Computed values

1. otherwise hydrogen-saturated 2×1 silicon (001) surface, band of the C-C stretch of CH bonded to C and Si (one mode per cell) at the reacting site after the step C2H2(g) → C2H2* (at the two atoms of one dimer (bare Si and bare Si)), slab model with a cell area of 2.4 nm²: rev-vdW-DF2 (remark: not checked against measurements; the product may have lower forms) IR intensity per cell with the field normal to the surface 0.1 km/mol